mixed SH- and H-terminated Ge(100)-(2×1), one of each on every dimer, SH all on one side of the dimer row, reaction S-H* + WF6 → S-WF5* + HF (first ligand exchange), 1.28 nm² cell by r²SCAN+rVV10 -> H-F distance at the transition state (a bond that the reaction forms) 1.19 Å, W-S distance at the transition state (a bond that the reaction forms) 2.55 Å, S-H distance at the transition state (a bond that the reaction breaks) 1.59 Å, W-F distance at the transition state (a bond that the reaction breaks) 2.13 Å, lower bound on the transition state's imaginary frequency 690 cm-1